At the DFT (PBEsol) level, diffusion of the pair of substitutional Ru and a vacancy on Al sites along the Σ3 (112)[1-10] symmetric tilt grain boundary in CsCl-type IrAl (remark: not checked against measurements; the defect's lowest form includes an antisite, and might come apart; a path might leave an antisite behind; not relaxed in its magnetic state) shows a migration activation energy Ea,m parallel to [1-10] of 2.40 eV. According to PBEsol on HSE06 geometries, Mn on Ga's site next to Sc on Ga's site in wurtzite GaN (P63mc) (charge +2, spin 1, about Cs symmetry, nucleus: Ga with 4 N at 1.92 to 2.06 Å, 3.27 Å from the atom with the most spin, mean of 2 alike) (remark: the isotropic part lacks core polarization) has a ⁶⁹Ga isotropic hyperfine coupling of 27.6 MHz and a Ga-69 dipolar hyperfine constant A_dip (A∥ = A_iso + 2A_dip) of 1.99 MHz. According to rev-vdW-DF2//r2SCAN+rVV10, the etch step (*N)3SiF + HCl(g) → (*N)2SiClF + *NH (HCl breaking the Si-N back bond) on (10-10) face of beta-Si3N4 carrying 4.5 NH2 and 4.5 NH groups per square nanometer (cell area 1.32 nm²) (remark: r2SCAN+rVV10 missed its lab check on barriers; a higher saddle may lie on the way; a proton is already shared or passed in the adsorbed state) has an activation energy from the adsorbed state of 2.07 eV. According to r2SCAN meta-GGA, the indium vacancy near the interface between Al2O3 and As-terminated In0.5Ga0.5As(001) (8.4 Å from interface 2 on the In0.5Ga0.5As side, lower As-terminated In0.5Ga0.5As (001) abutting Al2O3, 4×As coordination) (remark: one site in one model; a metastable level in HSE06; the defect moves or rebonds away from this site; not converged with the cell's size; a broken-symmetry spin state; the same calculation in HSE06 missed its lab check) has a +1/-1 trap level above the In0.5Ga0.5As valence band edge of 0.15 eV.